Computed values

Within HSE06 on r2SCAN geometries, a Zn atom (bonded to 4 O at 1.95 to 2.05 Å) in amorphous oxide with a metal composition of In:Ga:Zn = 1:3:6 (defect-free, quenched sample 2) (remark: such values missed their lab check; a learned potential made the glass; the sign means little, as η is near 1) is found to have a quadrupole coupling C_Q of ⁶⁷Zn of -7.1 MHz.

the reaction Ru(CH2CHCH2)(CH2CCH2)(cod)* → Ru(CH2CHCH2)(cod)* + CH2CCH2* on Ru(0001) (cod: 1,5-cyclooctadiene) was studied in harmonic transition-state theory on optB88-vdW//rev-vdW-DF2 (remark: the same calculation in rev-vdW-DF2 missed its lab check on barriers; a bond is so stretched that an adsorbate may be little more than its pieces; the barrier may be far too high, as the path may not begin at the reactant's lowest pose), where its log10 of the forward rate constant in s⁻¹ (200 °C) equals 8.9, its log10 of the forward rate constant in s⁻¹ (300 °C) equals 9.6 and its log10 of the forward rate constant in s⁻¹ (400 °C) equals 10.1.

Within HSE06 on r2SCAN geometries, an O atom (bonded to 1 In and 2 Ga; 2.89 Å from the defect) at interstitial H (charge -1; as H on metal; nearest metals Ga at 1.5 Å, Zn at 2.6 Å, Ga at 3.0 Å, Ga at 3.0 Å and Ga at 3.1 Å) in amorphous oxide with a metal composition of In:Ga:Zn = 1:3:2 (remark: such values missed their lab check; a learned potential made the glass; usually not the lowest form at this charge) is found to have a quadrupole coupling C_Q of ¹⁷O of 5.02 MHz.

Within rev-vdW-DF2//r2SCAN+rVV10, the reaction HfCp(NMe2)3 → Hf(C5H5)(NMe2)2* + NMe2* (HfCp(NMe2)3 = (cyclopentadienyl)tris(dimethylamido)hafnium) at a full inhibitor layer of iodoethane (bound by EtI → C2H5* + I*; 2.7 per nm²) on bare Cu(111) (1.48 nm² cell) (remark: not checked against measurements; a structure isn't fully relaxed; from a constrained structure, not a true saddle; the inhibitors move aside, over an unknown barrier) is found to have a transition-state energy (relative to the separated reactants) of 1.32 eV, an activation barrier (from the adsorbed state) of 2.02 eV and a shift of the transition-state energy by the inhibitor (inhibited less uninhibited surface, each at its best site) of 1.52 eV.

the WO2I adsorbate on W(110) was studied in optB88-vdW//rev-vdW-DF2 (remark: the same calculation in rev-vdW-DF2 missed its lab check on binding energies; some starts fell apart, so it may be short-lived), where its harmonic free energy of adsorption at 10 Pa (200 °C) equals -3.87 eV, its harmonic free energy of adsorption at 10 Pa (300 °C) equals -3.56 eV and its harmonic free energy of adsorption at 10 Pa (400 °C) equals -3.27 eV.

Sn on Ga's site next to a vacancy of Zn in InGaZnO4 in P2/m (Ga and Zn ordered in rows, charge 0, spin 1/2, about C1 symmetry, nucleus: Sn with 5 O at 1.95 to 2.05 Å, part of the defect, 4.84 Å from the atom with the most spin) was studied in PBEsol on HSE06 geometries (remark: this charge is never the stable one), where its net spin on the atom (in its Voronoi cell) equals 0.000 electrons.

A C atom (in C4H10AlO; bonded to H, O and 2 C) of reacted AlMe2(OiPr) (split into C4H10AlO (on Al and O) and CH3 (on Al)) on clean α-Al2O3(0001) (coverage 0.73 per nm²) was studied in r2SCAN ΔSCF on r2SCAN+rVV10 geometries (remark: its lab check passed, but had no case like this; other products may be lower), where its core-level C 1s binding energy (from the vacuum level of the adsorbate-free surface, calibrated to one measured line) equals 292.08 eV.

An oxygen atom occupying a nitrogen lattice site in Al7BN8 in Cm, No. 8 (an ordered alloy, on the 2a site with 1 B + 3 Al neighbours at a mean 1.83 Å, with the pure elements as reservoirs) was studied in rev-vdW-DF2 with HSE06 band edges (remark: a lower state may be missing; not checked against measurements), where its formation energy with Fermi level in mid gap equals -2.79 eV and its most stable charge with Fermi level in mid gap equals 1 e.